Crystal & Space group & Theory & Largest spin moment on one atom [μB] \\
\hline
trigonal EuCd2PSb & P3m1, #156 & r2SCAN meta-GGA & 6.532 \\
Ga2V2O7 & Fd-3m & PBE+U & 0.950 \\